At the r2SCAN level, Au1 Ga1 in #62 shows a density of states within about 0.2 eV of the Fermi level of 0.243 states/eV per atom. At the PBEsol level, a (001)-oriented surface of CrB-type niobium monoboride in #63 (9.5 Å film) shows a density of states within about 0.2 eV of the Fermi level of 0.308 states/eV per atom. According to PBE, rock-salt nickel hydride (remark: doubtful) has a density of states within about 0.2 eV of the Fermi level of 0.405 states/eV per atom. At the PBEsol level, the (100) surface of NbWO4 in P-421m (9.9 Å film) (remark: doubtful) shows a density of states within about 0.2 eV of the Fermi level of 0.235 states/eV per atom. According to r2SCAN, Pt1 Ru1 in #31 has a density of states within about 0.2 eV of the Fermi level of 1.171 states/eV per atom. At the r2SCAN level, the (10-10) surface of GeTe in P63/mmc (18.4 Å film) (remark: doubtful) shows a density of states within about 0.2 eV of the Fermi level of 0.170 states/eV per atom. At the PBEsol level, the (110) surface of CsLaSi4 in C2221 (6.7 Å film) (remark: doubtful) shows a density of states within about 0.2 eV of the Fermi level of 0.304 states/eV per atom. At the LDA level, a (110)-oriented surface of fct iron platinum (5.7 Å film) shows a density of states within about 0.2 eV of the Fermi level of 1.062 states/eV per atom, a spin polarisation near the Fermi level of -44.45 % and a largest spin moment on one atom of 2.992 μB. According to PBE, a (001)-oriented surface of C1 Mo1 W1 in #14 (12.1 Å film) has a density of states within about 0.2 eV of the Fermi level of 0.576 states/eV per atom. At the PBE level, a (11-20)-oriented surface of C3 Ge1 Si3 Sn1 in #156 (5.0 Å film) (remark: doubtful) shows a density of states within about 0.2 eV of the Fermi level of 0.271 states/eV per atom. At the r2SCAN level, the (001) surface of rock-salt HfC in Fm-3m (11.5 Å film) shows a density of states within about 0.2 eV of the Fermi level of 0.127 states/eV per atom. According to PBEsol, a (010)-oriented surface of Ag1 Au1 in #59 (6.1 Å film) has a density of states within about 0.2 eV of the Fermi level of 0.352 states/eV per atom. At the LDA level, a (110)-oriented surface of palladium (Pd) (12.3 Å film) shows a density of states within about 0.2 eV of the Fermi level of 2.270 states/eV per atom. According to PBEsol, a (10-10)-oriented surface of alpha-hafnium (13.7 Å film) has a density of states within about 0.2 eV of the Fermi level of 1.181 states/eV per atom. At the r2SCAN+rVV10 level, a (111)-oriented surface of tungsten (W) (3.6 Å film) shows a density of states within about 0.2 eV of the Fermi level of 1.489 states/eV per atom. According to BLYP, a (11-20)-oriented film of titanium monosulfide (TiS) (about 8 Å thick, with O for the outermost S) (remark: doubtful) has a density of states within about 0.2 eV of the Fermi level of 0.488 states/eV per atom. According to r2SCAN, Hf1 N1 Zr1 in #65 has a density of states within about 0.2 eV of the Fermi level of 0.411 states/eV per atom. At the PBE level, a (010)-oriented surface of Ti1 W1 in #65 (9.1 Å film) shows a density of states within about 0.2 eV of the Fermi level of 1.487 states/eV per atom. According to r2SCAN, a (010)-oriented surface of Ge1 Si1 W1 in #65 (4.0 Å film) has a density of states within about 0.2 eV of the Fermi level of 0.909 states/eV per atom. At the PBE level, a (010)-oriented surface of Ti1 W5 in #65 (20.2 Å film) shows a density of states within about 0.2 eV of the Fermi level of 0.591 states/eV per atom. At the r2SCAN level, Si2CGe in R3m shows a density of states within about 0.2 eV of the Fermi level of 0.202 states/eV per atom and a mean Fermi velocity of 7.958 10⁵ m/s. At the LDA level, a (11-20)-oriented surface of gamma-molybdenum monocarbide in #187 (5.8 Å film) shows a density of states within about 0.2 eV of the Fermi level of 0.568 states/eV per atom. At the r2SCAN level, a (010)-oriented surface of C3 Hf4 N2 Nb1 in #44 (9.0 Å film) shows a density of states within about 0.2 eV of the Fermi level of 0.230 states/eV per atom. At the PBEsol level, a (11-20) film of SrAlGe (about 11 Å thick (on the ordered crystal's own axes), with Ga for the outermost Al) shows a density of states within about 0.2 eV of the Fermi level of 0.461 states/eV per atom.